DFT results

Compound  Case  Method  Remark  Result
amorphous Si3N4 with 4.3 F and 4.3 NH per nm²  surface Si atom (bonded to F and 3 N; 2.2 Å below the surface's top heavy atom)  r²SCAN on r²SCAN+rVV10 geometries  one small patch, and a learned potential made the glass; the surface is metastable, as it has a lower form  Bader atomic charge q(Si) in the electronic ground state 3.14 e; Si Bader charge (core-hole state, incl. hole charge) 3.24 e
an isolated pair of neutral In and Te atoms  lowest electronic state found, classical scattering by the repulsive part of the potential, In striking Te at rest, by laboratory energy  scalar-relativistic r²SCAN  not checked against measurements  nuclear contribution to the stopping cross section at 190 eV 524 eV Å²; nuclear contribution to the stopping cross section at 570 eV 1030 eV Å²; nuclear contribution to the stopping cross section at 1900 eV 1960 eV Å²; nuclear contribution to the stopping cross section at 5699 eV 3170 eV Å²